DFT results

bare Rh(111), surface Rh atom (bonded to 9 Rh, and to Si of the adsorbate; level with the adsorbate-free surface's top heavy atom; one of 2 alike) beside reacted SiMe3Cl (split into C2H6Si (on Rh), CH3 (on Rh) and Cl (on Rh)), coverage 1.01 per nm² / r2SCAN+rVV10 (remark: other products may be lower) / shortest Rh-Rh bond distance 2.63 Å / longest Rh–Rh bond length 2.73 Å / surface–adsorbate Rh–Si bond length 2.91 Å